DFT results

formula  space group  functional  formation energy per atom [eV/atom]
W3MoC4  P-6m2  DFT (r2SCAN)  -0.17
ZrTi2O3  P-6, No. 174  DFT (r2SCAN)  -2.80
BaCdSbP  P4/nmm, No. 129  r2SCAN+rVV10  -0.78
Y4ScGaGe2  Cmcm, No. 63  DFT (r2SCAN)  -0.80
Sc2NiPt  Fm-3m, No. 225  DFT (r2SCAN)  -0.91
NbAlB4  P6/mmm  DFT (r2SCAN)  -0.41
KSnP  R-3m, No. 166  r2SCAN+rVV10  -0.46
LaY2IrCl3  P21/m, No. 11  r2SCAN+rVV10  -1.87
SnP2S6  Pnn2, No. 34  r2SCAN+rVV10  -0.33
Li3PdSi  P63/mmc, No. 194  DFT (r2SCAN)  -0.43
SrSnN2  I-42d, No. 122  r2SCAN+rVV10  -0.57
RbAuP  P4/nmm  r2SCAN+rVV10  -0.37
Mg2ScNbO6  R3  DFT (r2SCAN)  -3.21
ScZr5Sn2  I4/mmm, No. 139  DFT (r2SCAN)  -0.40
Pd5AgSe  P4/mmm, No. 123  DFT (r2SCAN)  -0.14
Tc6RuRh  Amm2, No. 38  DFT (r2SCAN)  -0.09
ZrPI  C2/m, No. 12  rev-vdW-DF2  -0.94
Ti2O3(TeO3)  P31m, No. 157  DFT (r2SCAN)  -2.53
InSnSeCl  Pmn21  vdW-DF3-opt2  -0.73
Pd8Pt11Zn5  P4/mmm  DFT-PBEsol  -0.27
Li7NBr4  Imm2, No. 44  r2SCAN+rVV10  -1.30
NaBa2TcH6  P-3m1  DFT (r2SCAN)  -0.45
caesium tungstate (Cs2WO4)  C2, No. 5  DFT (r2SCAN)  -2.31
YSc3Ge2C  I4mm, No. 107  DFT (r2SCAN)  -0.94